Computed values

HISS predicts that a Ge DB backed by three Ge atoms near the Ge(001)/HfO2 interface (0.7 Å into the Ge from interface 2, the lower (001) face of Ge against HfO2, total charge 0, reaction: Ge-H + HF → Ge-F + H2) (remark: one path at one site in one model; an end point may not be fully relaxed; not checked against measurements) has a FS energy vs. lone neutral passivated center and HF(g) of -0.26 eV and an E(separated products) − E(separated reactants) of -0.33 eV.